{"compound": "SiOₓ (amorphous, x = 1.5, cell formula Si44O66)", "system": "one HF molecule, at one cell's bottleneck, in a ring of 14 Si and 12 O atoms, centred 3.04 Å from the nearest atom of the undisturbed glass, closest contact H to O 2.68 Å, at the transition state", "method": "r²SCAN+rVV10", "remark": "the glass is a bond-switching model; a lower path may be missing", "highest harmonic frequency of the guest (host atoms fixed) [cm^-1]": 4040, "2nd highest harmonic frequency of the guest (host atoms fixed) [cm^-1]": 200, "3rd highest harmonic frequency of the guest (host atoms fixed) [cm^-1]": 90, "4th largest harmonic wavenumber of the guest species with the host immobilized [cm^-1]": 80, "5th largest harmonic wavenumber of the guest species with the host immobilized [cm^-1]": 70}
{"compound": "amorphous HfAl2O5 network", "system": "one H2 molecule, at one cell's bottleneck, in a ring of 3 Al, 2 Hf and 5 O atoms, centred 1.85 Å from the nearest atom of the undisturbed glass, closest contact H to O 1.79 Å, at the transition state", "method": "r²SCAN+rVV10", "remark": "a learned potential made the glass; for the intact gas, which may also react with the glass", "highest harmonic frequency of the guest (host atoms fixed) [cm^-1]": 4380, "2nd highest harmonic frequency of the guest (host atoms fixed) [cm^-1]": 1020, "3rd highest harmonic frequency of the guest (host atoms fixed) [cm^-1]": 790, "4th largest harmonic wavenumber of the guest species with the host immobilized [cm^-1]": 670, "5th largest harmonic wavenumber of the guest species with the host immobilized [cm^-1]": 370}
{"compound": "amorphous Hf2Si2O5N2 network", "system": "one H2O molecule, at one cell's lowest site, centred 2.22 Å from the nearest atom of the undisturbed glass, closest contact H to O 1.61 Å, at rest", "method": "r²SCAN+rVV10", "remark": "a learned potential made the glass; bonds of the glass change; for the intact gas, which may also react with the glass", "highest harmonic frequency of the guest (host atoms fixed) [cm^-1]": 3450, "2nd highest harmonic frequency of the guest (host atoms fixed) [cm^-1]": 2570, "3rd highest harmonic frequency of the guest (host atoms fixed) [cm^-1]": 1590, "4th largest harmonic wavenumber of the guest species with the host immobilized [cm^-1]": 1100, "5th largest harmonic wavenumber of the guest species with the host immobilized [cm^-1]": 830, "6th largest harmonic wavenumber of the guest species with the host immobilized [cm^-1]": 680}
{"compound": "amorphous ZrSiO4 network", "system": "one H2O molecule, at one cell's lowest site, centred 2.42 Å from the nearest atom of the undisturbed glass, closest contact H to O 1.60 Å, at rest", "method": "r²SCAN+rVV10", "remark": "a learned potential made the glass; bonds of the glass change; for the intact gas, which may also react with the glass", "7th largest harmonic wavenumber of the guest species with the host immobilized [cm^-1]": 440, "8th largest harmonic wavenumber of the guest species with the host immobilized [cm^-1]": 310, "9th largest harmonic wavenumber of the guest species with the host immobilized [cm^-1]": 200}
{"compound": "non-crystalline SiBCN with 8 atom % H (represented by Si28B24N54C8H10)", "system": "one Xe atom, at one cell's bottleneck, centred 1.73 Å from the nearest atom of the undisturbed glass, closest contact Xe to H 2.35 Å, at the transition state", "method": "r²SCAN+rVV10", "remark": "the glass is a bond-switching model; bonds of the glass change; what the saddle joins is unconfirmed; a structure isn't fully relaxed; the barrier is only a lower bound for its path; one of the path's saddles is unconfirmed, so the barrier may be too low", "highest harmonic frequency of the guest (host atoms fixed) [cm^-1]": 140, "2nd highest harmonic frequency of the guest (host atoms fixed) [cm^-1]": 110}
{"compound": "amorphous GeS2 network", "system": "one CH4 molecule, at one cell's bottleneck, centred 2.38 Å from the nearest atom of the undisturbed glass, closest contact H to S 2.37 Å, at the transition state", "method": "r²SCAN+rVV10", "remark": "a learned potential made the glass; the top is approximate, as no saddle converged", "13th largest harmonic wavenumber of the guest species with the host immobilized [cm^-1]": 180, "14th largest harmonic wavenumber of the guest species with the host immobilized [cm^-1]": 150}